Q: What does N12-SX give for Zr2TiS4Se2 (space group P3m1) (+2% uniaxial strain along [11-20])?
A: The calculated VBM–CBM gap is 0.73 eV.

Task: estimate the PBEsol+D3(BJ) result for AgInTeS (space group I2_12_12_1).
Answer: calculated VBM–CBM gap 0.23 eV

Q: What does r2SCANh give for Cu2ZnGeSe4 (space group Pmn2_1)?
A: The calculated VBM–CBM gap is 0.83 eV.
Measurements on Cu2ZnGeSe4 (phase not stated) find a band gap of 1.57 eV (300 K, direct, average or recommended value).

Task: estimate the r²SCAN result for CuIn4AlTe8 (space group P-42m).
Answer: calculated VBM–CBM gap 0.72 eV